Computed values

We ran DFT-HSE06 on the N_O–Liᵢ center in B4 ZnO (remark: N_O–Li_i(+4) may not be converged) and found that its spin magnetic moment in the +4 charge state is 2 μ_B.
We ran DFT-HSE06 on the (101̄) surface of monoclinic Ba₂LaAg₅S₆ (C2/m) (outermost layer Ag, subsurface AgS, from the bulk band edges) and found that its electron affinity χ is 2.96 eV.
We ran r2SCAN+U on Fe2B2O5 (P-1) and found that its enthalpy of formation is -2.16 eV/atom.
When the point defect Geᵢ in trigonal K₂GeF₆ is calculated with r2SCAN with HSE06 band edges, the N_unpaired (q = +4) is 0.00, the N_unpaired (q = +3) is 1, the N_unpaired (q = +2) is 0.00, the N_unpaired (q = 0) is 0.00, the N_unpaired (q = -1) is 1 and the N_unpaired (q = -2) is 0.00.